monoclinic Ag₂In₂SeS₃ [C2], +1.5% equibiaxial strain in (001)
functional: evGW0@r2SCAN
theoretical band gap: 1.15 eV

trigonal CsNaMoCl₆ [P312], +2.4% biaxial strain parallel to (0001), zero out-of-plane strain
functional: PBEsol
lowest optical phonon at the zone centre (negative if imaginary): 21.71 cm⁻¹